{"compound": "trigonal ordered PtS1.5Te0.5", "space_group": "P3m1, #156", "system": "(0001) biaxial strain, ε = -1.5%", "method": "r2SCAN+D3(BJ)", "lattice constant a [Å]": 3.614, "lattice constant c [Å]": 10.64, "density [g/cm³]": 8.469, "mean distance to the nearest neighbour [Å]": 2.446, "shortest distance from Te to its first shell of neighbours [Å]": 2.601, "longest distance from Te to its first shell of neighbours [Å]": 2.601}
{"compound": "tetragonal HfAg2", "space_group": "P4/nmm, #129", "system": "P = 2.5 GPa", "method": "r2SCAN meta-GGA", "lattice constant a [Å]": 3.140, "lattice constant c [Å]": 11.27, "density [g/cm³]": 11.78, "mean distance to the nearest neighbour [Å]": 2.877, "shortest distance from Ag to its first shell of neighbours [Å]": 2.827, "longest distance from Ag to its first shell of neighbours [Å]": 3.504}
{"compound": "monoclinic Ca4PCl5", "space_group": "C2/m, #12", "system": "uniaxially strained by +1% along [100]", "method": "r2SCAN meta-GGA", "lattice constant a [Å]": 17.67, "lattice constant b [Å]": 4.097, "lattice constant c [Å]": 7.980, "density [g/cm³]": 2.211, "mean distance to the nearest neighbour [Å]": 2.792, "shortest distance from Ca to its first shell of neighbours [Å]": 2.728}
{"compound": "orthorhombic GaAl3Sb3As", "space_group": "Pmm2, #25", "system": "(100) biaxial strain, ε = +1.5%", "method": "HSE06 hybrid DFT", "lattice constant a [Å]": 4.245, "lattice constant b [Å]": 8.690, "lattice constant c [Å]": 6.119, "density [g/cm³]": 4.347, "mean distance to the nearest neighbour [Å]": 2.590, "shortest distance from As to its first shell of neighbours [Å]": 2.509}